First-principles data

amorphous phase of In-Ga-Zn-O with 2:3:1 cation stoichiometry, In atom (neighbours O at 2.07, 2.12, 2.20 and 2.23 Å; H at 1.78 Å; nearest metal Ga at 3.02 Å; 1.78 Å from the defect) at an O vacancy with one H 2.6 Å away (charge -1; as H on metal; the missing O was bonded to 3 In; the metals nearest to the vacant site are In at 1.5 Å, In at 2.0 Å, In at 2.3 Å, Ga at 3.1 Å and Zn at 3.2 Å); r²SCAN ΔSCF (remark: not checked against measurements; a learned potential made the glass; metals trap two of the electrons, and in HSE06 such forms are almost never as stable as charge +1; without the cell's charged background, about 0.2 eV higher per unit of positive charge); In 3d chemical shift in binding energy, referenced to the average of all In sites in the defect-free film -0.46 eV